Simulation summary

When cubic Ir1 Pb1 V1 [F-43m] is calculated with PET-OMat-S (machine-learned potential) (remark: without LO-TO splitting), the highest Γ-point phonon frequency is 160 cm^-1.